tetragonal LaY5Al4(110) [P4/mmm], 7.5 Å thick by hybrid DFT (HSE06) (remark: doubtful: it includes the strain energy of another functional's geometry) -> surface energy per unit area 1.12 J/m²
monoclinic BaAuO2(110) [C2/m], 20.6 Å thick by r²SCAN+D3(BJ)-ATM (remark: doubtful: it includes the strain energy of another functional's geometry) -> surface energy per unit area 1.28 J/m²
hexagonal CaNbB4(11-20) [P6/mmm], 4.6 Å thick by HSE12s (remark: doubtful: it includes the strain energy of another functional's geometry) -> surface energy per unit area 2.68 J/m²
tetragonal Sc5Ni4Zn(101) [P4/mmm], 12.4 Å thick by MACE-MPA-0 (machine-learned potential) -> surface energy per unit area 1.61 J/m²
monoclinic SrPSe3(100) [P2_1/c], 11.5 Å thick by MACE-MPA-0 (machine-learned potential) -> surface energy per unit area 0.20 J/m²
tetragonal Rh8Sn(001) [I4/mmm], 7.7 Å thick by AM05 (remark: doubtful: it includes the strain energy of another functional's geometry) -> surface energy per unit area 2.51 J/m²
tetragonal NaBeP(101) [P4/nmm], 13.0 Å thick by r²SCAN+D4 (remark: doubtful: it includes the strain energy of another functional's geometry) -> surface energy per unit area 0.91 J/m²
TiNbGe [P4/nmm], (100) surface, 10.8 Å film by hybrid DFT (HSE06) (remark: doubtful: it includes the strain energy of another functional's geometry) -> surface energy per unit area 2.31 J/m²
trigonal RhPt2Ga2(10-10) [P-3m1], 10.7 Å thick by DFT (PBEsol) -> surface energy per unit area 2.10 J/m²
Rb2MgFeH6 [P-3m1], (11-20) surface, 11.9 Å film by LAK (remark: doubtful: it includes the strain energy of another functional's geometry) -> surface energy per unit area 0.39 J/m²
orthorhombic Sr2CaAu(010) [Pnma], 20.6 Å thick by hybrid DFT (HSE06) (remark: doubtful: it includes the strain energy of another functional's geometry) -> surface energy per unit area 0.42 J/m²
NiAu4 [I4/m], (101) surface, 10.0 Å film by AM05 (remark: doubtful: it includes the strain energy of another functional's geometry) -> surface energy per unit area 1.70 J/m²
tetragonal RbNaS(100) [P4/nmm], 11.6 Å thick by WC (remark: doubtful: it includes the strain energy of another functional's geometry) -> surface energy per unit area 0.37 J/m²
monoclinic Sr4Ca3Au2(010) [C2/m], 4.1 Å thick by DFT (PBEsol) -> surface energy per unit area 0.46 J/m²
tetragonal Sc5PtAu4(101) [P4/mmm], 13.2 Å thick by MACE-MPA-0 (machine-learned potential) -> surface energy per unit area 1.24 J/m²
cubic ytterbium hexaboride(110) [Pm-3m], 14.5 Å thick by hybrid DFT (HSE06) (remark: doubtful: it includes the strain energy of another functional's geometry) -> surface energy per unit area 3.36 J/m²
BiSO3F [P21/m], (001) surface, 12.9 Å film by SevenNet-0 (machine-learned potential) -> surface energy per unit area 0.31 J/m²
tetragonal ZrTaRu(100) [I4mm], 11.1 Å thick by DFT (r2SCAN) -> surface energy per unit area 2.73 J/m²
cubic Sc2ZnGa(110) [Fm-3m], 4.7 Å thick by DFT (r2SCAN) -> surface energy per unit area 1.40 J/m²
tetragonal MoIr(110) [P4/mmm], 9.7 Å thick by DFT-LDA (remark: doubtful: it includes the strain energy of another functional's geometry) -> surface energy per unit area 3.67 J/m²
monoclinic CuCd2GaS4(010) [Cm], 3.9 Å thick by DFT (PBEsol) -> surface energy per unit area 0.32 J/m²
rhombohedral Sc2Au4ZnGa(11-20) [R-3m], 4.6 Å thick by hybrid DFT (HSE06) (remark: doubtful: it includes the strain energy of another functional's geometry) -> surface energy per unit area 1.03 J/m²
monoclinic PbBiO2F(100) [P2_1/m], 12.3 Å thick by r²SCAN+rVV10 -> surface energy per unit area 0.45 J/m²
hexagonal CsLuTe2(11-20) [P6_3/mmc], 8.8 Å thick by hybrid DFT (HSE06) -> surface energy per unit area 0.33 J/m²